Calculated properties

- Re2CuAl2 (space group I4/mmm): r²SCAN+rVV10 maximum plasma frequency over all directions 4.62 eV, ħω_p,max − ħω_p,min 2.72 eV
- BiPd₅CsS₂ (space group No. 107): r²SCAN+rVV10 maximum plasma frequency over all directions 3.50 eV, ħω_p,max − ħω_p,min 2.83 eV